Within r²SCAN+rVV10, amorphous Sn65In25Ga10 oxide (remark: a learned potential made the glass) is found to have an electronic dielectric constant εel of 4.36 and a static relative permittivity of 15.5.

a-Ge0.31Sb0.07Se0.62 was studied in r²SCAN+rVV10 (remark: a learned potential made the glass), where its electronic dielectric constant εel equals 7.52 and its static relative permittivity equals 12.2.

amorphous Hf57Ta29Zr14 oxide was studied in r²SCAN+rVV10 (remark: a learned potential made the glass), where its electronic dielectric constant εel equals 4.44 and its static relative permittivity equals 20.3.

a-Al0.84Zr0.16O1.58 was studied in r²SCAN+rVV10 (remark: a learned potential made the glass), where its electronic dielectric constant εel equals 3.17 and its static relative permittivity equals 10.5.

a-Sn0.57In0.22Zn0.11Ga0.1O1.73 was studied in r²SCAN+rVV10 (remark: a learned potential made the glass), where its electronic dielectric constant εel equals 4.34 and its static relative permittivity equals 16.2.

a-H-N-Si-B (31 at.% N, 30 at.% Si and 7 at.% B, balance H, 2.419 g/cm3) was studied in r²SCAN+rVV10 (remark: a learned potential made the glass), where its electronic dielectric constant εel equals 4.46 and its static relative permittivity equals 7.49.

a-Al0.28Si0.27K0.25B0.2O1.385 was studied in r²SCAN+rVV10 (remark: a learned potential made the glass), where its electronic dielectric constant εel equals 2.26 and its static relative permittivity equals 6.16.

amorphous 90.7SiO₂–9.3La₂O₃ (mol%) was studied in r²SCAN+rVV10 (remark: a learned potential made the glass), where its electronic dielectric constant εel equals 2.50 and its static relative permittivity equals 6.24.

a-Zn0.52Si0.3W0.18O1.66 was studied in r²SCAN+rVV10 (remark: a learned potential made the glass), where its electronic dielectric constant εel equals 3.20 and its static relative permittivity equals 8.94.

amorphous silicon zirconium oxynitride (Zr/(Si+Zr) = 0.16, N/(N+O) = 0.79) was studied in r²SCAN+rVV10 (remark: a learned potential made the glass), where its electronic dielectric constant εel equals 4.28 and its static relative permittivity equals 9.97.

Within r²SCAN+rVV10, a-Ge0.43Se0.4S0.17 (remark: a learned potential made the glass) is found to have an electronic dielectric constant εel of 8.36 and a static relative permittivity of 15.4.

a-Sn0.65Ga0.35O1.825 was studied in r²SCAN+rVV10 (remark: a learned potential made the glass), where its electronic dielectric constant εel equals 4.13 and its static relative permittivity equals 14.7.

a-Si0.31As0.24Se0.45 was studied in r²SCAN+rVV10 (remark: a learned potential made the glass), where its electronic dielectric constant εel equals 6.43 and its static relative permittivity equals 8.42.

amorphous Al58B23Si19 oxide was studied in r²SCAN+rVV10 (remark: a learned potential made the glass), where its electronic dielectric constant εel equals 2.50 and its static relative permittivity equals 6.15.

Within r²SCAN+rVV10, amorphous Sn57Zn43 oxide (remark: a learned potential made the glass) is found to have an electronic dielectric constant εel of 4.32 and a static relative permittivity of 16.8.

amorphous Si23As17Te60 was studied in r²SCAN+rVV10 (remark: a learned potential made the glass), where its electronic dielectric constant εel equals 11.0 and its static relative permittivity equals 16.4.